First-principles data

At the PBEsol+DMFT level, a neutral W vacancy in CrWNbN3 in Cm, monoclinic (cell size N_atoms = 24) shows a maximum PM-phase persistent d-shell moment of 2.208 μB and a largest instantaneous d-shell magnetic moment of 2.728 μB.

At the PBEsol+DMFT level, CrCuSr2O3S in P4/nmm, tetragonal shows a maximum PM-phase persistent d-shell moment of 2.884 μB and a largest instantaneous d-shell magnetic moment of 3.032 μB.

According to PBEsol+DMFT, Re substituting for W in WMo2Al in P42/mmc (1 in 8) has a maximum PM-phase persistent d-shell moment of 0.104 μB and a largest instantaneous d-shell magnetic moment of 1.751 μB.

According to PBEsol+DMFT, CoLa2Ba2Te2O12 in R-3, rhombohedral has a maximum PM-phase persistent d-shell moment of 2.857 μB and a largest instantaneous d-shell magnetic moment of 2.886 μB.